First-principles data

- clean Ru(0001) vs. AlN(0001) with 75% of the surface Al atoms terminated by NH2 and 25% by NH3, initial uptake of tricarbonyl(trimethylenemethane)ruthenium after the inhibitor acetic acid (100 Pa; a full layer wherever it stays), under 10 Pa of precursor: transition-state theory on rev-vdW-DF2//r²SCAN+rVV10 (no better than guessing on published processes) (remark: this method missed its lab check on sticking probabilities; first steps on ideal surfaces, not a film's selectivity; this approach missed its lab check on selectivity; uptake on AlN may be too low; uptake on Ru(0001) is rough) lg of the substrate-to-substrate uptake rate ratio, Ru(0001) divided by AlN, T = 150 °C -9.3, lg of the substrate-to-substrate uptake rate ratio, Ru(0001) divided by AlN, T = 250 °C -7.8, lg of the substrate-to-substrate uptake rate ratio, Ru(0001) divided by AlN, T = 350 °C -6.7